Compound & Symmetry & Functional & Incompressibility [GPa] \\
\hline
Y5InTe4 & I4/m & PET-OMAD-S (machine-learned potential) & 58 \\
KCaClBr₂ & #63 & SevenNet-0 (machine-learned potential) & 17 \\
Ca₂IrRhZn₄ & #38 & PET-OMat-S (machine-learned potential) & 44 \\
Sb₂H₈IBr & #99 & PET-OMAD-S+D3(BJ) (machine-learned potential) & 24 \\
Hf₂Fe₃Sn & #194 & PBEsol & 173 \\
MgCdTeS & #8 & PBEsol & 47 \\
MgHfZr₃N₅ & #8 & MACE-MPA-0 (machine-learned potential) & 220 \\
Co6Fe3AlIn2 & Immm & PBEsol & 193 \\
In₃Ga₂N₅ & #160 & PET-OMat-S (machine-learned potential) & 132 \\
IrRhCoAl₃ & #99 & PET-OMat-S (machine-learned potential) & 196 \\
LaLu₅IrTe₂ & #38 & MACE-MPA-0 (machine-learned potential) & 66 \\
ScIn₅Sb₂Te₄ & #1 & SevenNet-l3i5 (machine-learned potential) & 35 \\
BaPt₂CuGa₄ & #166 & PBEsol & 81 \\
La₂Ir₄InGa₃ & #115 & HSE06 & 139 \\
perovskite rubidium copper trifluoride & #140 & SevenNet-l3i5 (machine-learned potential) & 30 \\
BeMg2TeSeS & Cm & PET-OMAD-S (machine-learned potential) & 50 \\
Sc₂AlN & #194 & HSEsol & 120 \\
LaIrAl₃ & #107 & PBEsol & 99 \\
CdZn₄S₄Se & #119 & PBEsol & 72 \\
Ti2Co3Al2 & R3m & PET-OMat-S (machine-learned potential) & 127 \\
BaSrNi₂Pb₆ & #38 & PET-OMat-S (machine-learned potential) & 45 \\
Sc₂TiSnN & #123 & HSE06 & 128 \\
Hf₂Zr₂NbN₅ & #107 & PBEsol & 284 \\
Mg4La4N4S3O & Cm & MACE-MPA-0 (machine-learned potential) & 45 \\
ZrTi₃W₂Si₄ & #38 & r2SCAN & 187 \\
NaRhSe₂ & #166 & PET-OMat-S (machine-learned potential) & 53 \\
Ti₇Co₆ & #166 & SevenNet-0 (machine-learned potential) & 162 \\
Co₄PtNi & #191 & PET-OMat-S (machine-learned potential) & 192 \\
IrRh₂Co₂Ni₃ & #69 & MACE-MPA-0 (machine-learned potential) & 237 \\
NiNbP2 & P63/mmc & PBEsol & 198 \\
Ti₂CoCu₃Al₂ & #6 & PBEsol & 144 \\
Cd4ZnSTe4 & R3m & Stillinger-Weber (force field) & 48 \\